Computed values

| Crystal | Space group | Method | Direct optical absorption onset E_onset at 1 μm⁻¹ [eV] | Computed absorption threshold measured from the band-gap energy [eV] | Direct optical absorption onset E_onset at 10 μm⁻¹ [eV] | Absorption coefficient at 589 nm from direct transitions [per μm] | Ideal PCE at 0.5 μm absorber thickness (direct transitions only) [%] |
|---|---|---|---|---|---|---|---|
| CsH3 | Cmcm | r2SCAN shifted to the HSE06 gap | 3.92 | 0.02 | 4.14 | 0.00 | 0.1 |
| orthorhombic MgGeN2 | Pna21 | r2SCAN shifted to the HSE06 gap | 4.21 | 0.07 | 4.99 | 0.00 | 0.0 |
| AuNaI2 | R-3m | r2SCAN shifted to the HSE06 gap + spin-orbit coupling | 3.94 | 0.83 | 4.56 | 0.00 | 0.4 |
| C11H16Cl2CuN4 | P-1 | r2SCAN+rVV10 shifted to the HSE06 gap | 3.21 | 0.01 | 5.27 | 0.00 | 2.1 |
| MnNiMgF6 | P-31c | r2SCAN+U shifted to the HSE06 gap | 5.47 | 0.03 | 5.54 | 0.00 | 0.0 |
| ScNaB2O5 | P21/c | r2SCAN shifted to the HSE06 gap | 7.07 | 0.06 | 7.16 | 0.00 | 0.0 |
| VTaSr4O8 | Cmmm | r2SCAN+U shifted to the HSE06 gap | 3.91 | 1.24 | 4.24 | 0.00 | 1.3 |
| Ga3RbS5 | P21/c | r2SCAN+rVV10 shifted to the HSE06 gap | 3.94 | 0.16 | 4.52 | 0.00 | 0.1 |
| KThReN4 | P21/m | r2SCAN shifted to the HSE06 gap | 3.62 | 0.16 | 3.72 | 0.00 | 0.8 |
| BeSe2O5 | P-1 | r2SCAN+rVV10 shifted to the HSE06 gap | 4.81 | 0.05 | 4.88 | 0.00 | 0.0 |
| Li2CoAlO4 | C2/m | r2SCAN+U shifted to the HSE06 gap | 4.78 | 0.23 | 4.85 | 0.00 | 0.0 |
| SrSeO3 | P21/m | r2SCAN shifted to the HSE06 gap | 5.17 | 0.03 | 5.67 | 0.00 | 0.0 |
| C10H6Cl6HgN2 | P-4b2 | r2SCAN+rVV10 shifted to the HSE06 gap | 4.39 | 0.25 | 5.01 | 0.00 | 0.0 |
| CsMnCmSe3 | Cmcm | r2SCAN+rVV10 shifted to the HSE06 gap | 3.08 | 0.16 | 3.17 | 0.00 | 3.8 |
| Gd4Au2O9 | Pbcn | r2SCAN shifted to the HSE06 gap | 4.02 | 0.26 | 4.28 | 0.00 | 0.1 |
| SnMgK2S4 | I-4 | r2SCAN+rVV10 shifted to the HSE06 gap | 3.65 | 0.07 | 4.17 | 0.00 | 0.7 |
| Nb6Sr14O29 | P1 | r2SCAN shifted to the HSE06 gap | 5.15 | 0.34 | 5.51 | 0.00 | 0.0 |
| YNaRbF5 | C2/c | r2SCAN shifted to the HSE06 gap | 8.56 | 0.15 | 9.47 | 0.00 | 0.0 |
| (C2H10N2)Br2 | C2/m | r2SCAN+rVV10 shifted to the HSE06 gap | 5.97 | 0.06 | 6.11 | 0.00 | 0.0 |
| C9H5ClN2O2 | P-1 | r2SCAN+rVV10 shifted to the HSE06 gap | 3.41 | 0.01 | 3.41 | 0.00 | 1.7 |
| Re3YbO12 | P63/m | r2SCAN shifted to the HSE06 gap | 4.57 | 0.07 | 8.20 | 0.00 | 0.0 |
| AgNa3K4Cl8 | R-3m | r2SCAN+rVV10 shifted to the HSE06 gap | 6.26 | 1.25 | 6.87 | 0.00 | 0.0 |
| Ca3Be2TiSi2As6O20 | P-3c1 | r2SCAN shifted to the HSE06 gap | 3.99 | 0.02 | 4.56 | 0.00 | 0.0 |
| C15H11NO4S | P-1 | r2SCAN+rVV10 shifted to the HSE06 gap | 3.63 | 0.08 | 3.63 | 0.00 | 0.8 |